Ta2Nb2CrN5 [I4mm], (110) surface, 8.6 Å film by HSE06 (remark: not the ground state) → largest spin moment on one atom 3.206 μB
NaBa4B3N6 [#229], O_N defect, 1 in 12 by PBEsol → substitution energy -1.59 eV
TaW3S8 [Imm2], neutral W vacancy (site 2 of 2), 24-atom cell by BEEF-vdW → density of states within about 0.4 eV of the Fermi level 0.235 states/eV per atom
Zr3AlSe [#63] by r²SCAN+SOC → density of states within about 0.4 eV of the Fermi level 0.558 states/eV per atom
SrCaNi3 [#156], (11-20) surface, 6.0 Å film by WC → net magnetic moment 0.17 μB per atom
GeBi2S2Te2 [R3m], sheet, 1 layer by r²SCAN (remark: doubtful) → ionization potential 4.88 eV
In2ZrSe3 [#11] by r²SCAN+rVV10+SOC (remark: doubtful: it includes the strain energy of another functional's geometry) → formation energy -0.95 eV per atom
Mg4AlSn [#123], (101) surface, 15.4 Å film by PBEsol → surface energy 0.59 J/m²
Cu3VS3Te [R3m], Bi substituting for Te, 1 in 4 by LDA (remark: doubtful: it includes the strain energy of another functional's geometry) → substitution energy 1.62 eV
Mg9In4 [I4/m], Ca substituting for Mg (site 3 of 3), 1 in 27 by optB88-vdW (remark: doubtful: it includes the strain energy of another functional's geometry) → substitution energy -0.52 eV
NaBH3 [P-1], (010) surface, 12.7 Å film by PBEsol → ionization potential 4.82 eV
InGaSTe, Hg_Ga defect in a sheet, 1 in 9 by TASK → calculated widest gap near the Fermi level 1.242 eV, calculated gap between filled and empty levels 0.000 eV
HfTiNb2Ge2 [I4mm] by mBEEF → density of states within about 0.2 eV of the Fermi level 0.502 states/eV per atom
CaGe2O5 [Pbam], V substituting for Ge (6-fold site), 1 in 8 by HSE06 (remark: doubtful: it includes the strain energy of another functional's geometry) → substitution energy -2.87 eV
Ti8C2N [#12], (001) surface, 9.0 Å film by OFR2 → density of states within about 0.2 eV of the Fermi level 1.180 states/eV per atom
Y6In2NO [#225], neutral V_Y defect, 40-atom cell, from the pure elements by MACE-MPA-0 (machine-learned potential) → formation energy 1.59 eV